Computed values

| formula | system | theory | remark | zinc-67 quadrupolar coupling C_Q [MHz] | asymmetry parameter of the nuclear quadrupole interaction |
|---|---|---|---|---|---|
| amorphous InGaZnO4 of low density (4.75 g/cm³) | Zn atom (neighbours O at 1.84, 1.90 and 1.95 Å; nearest metal In at 2.89 Å; 2.28 Å from the defect) at an O vacancy (charge +2; the missing O was bonded to 1 In, 1 Ga and 1 Zn; nearest metals Zn at 2.3 Å, In at 3.3 Å, Ga at 3.3 Å and In at 3.6 Å) | r2SCAN | such values missed their lab check; a learned potential made the glass | 52.4 | 0.44 |